{"compound": "monoclinic zirconia", "system": "N–Ti complex (NO–TiZr), charge 0, spin 1/2, on the O site with 3 Zr at a mean 2.09 Å, about C1 symmetry, nucleus: N with 1 Ti at 1.96 Å and 2 Zr at 2.18 to 2.24 Å, part of the defect and with the most spin", "method": "hybrid DFT (HSE06)", "remark": "this charge is never the stable one", "net p spin on the atom (in its PAW sphere) [electrons]": 0.526}
{"compound": "wurtzite aluminum nitride", "space_group": "P63mc", "system": "Be–Ti complex (BeAl–TiAl), charge +1, spin 1/2, about Cs symmetry, nucleus: N with 4 Al at 1.89 Å, 2.89 Å from the atom with the most spin", "method": "hybrid DFT (HSE06)", "net p spin on the atom (in its PAW sphere) [electrons]": 0.032}
{"compound": "HfO2 (hafnium oxide)", "space_group": "Pca21", "system": "Sr–Sr complex (SrHf–SrHf), charge 0, spin 1, about C1 symmetry, nucleus: O with 1 O at 2.07 Å and 4 Hf at 2.16 to 2.27 Å, 2.07 Å from the atom with the most spin", "method": "hybrid DFT (HSE06)", "remark": "the electron may be partly the host's own", "net p spin on the atom (in its PAW sphere) [electrons]": 0.291}
{"compound": "rutile germanium dioxide", "system": "Zn replacing Ge (ZnGe), charge 0, spin 1, about Cs symmetry, nucleus: O with 2 Ge at 1.82 to 1.87 Å and 1 Zn at 1.94 Å, 2.52 Å from the atom with the most spin", "method": "hybrid DFT (HSE06)", "net p spin on the atom (in its PAW sphere) [electrons]": 0.127}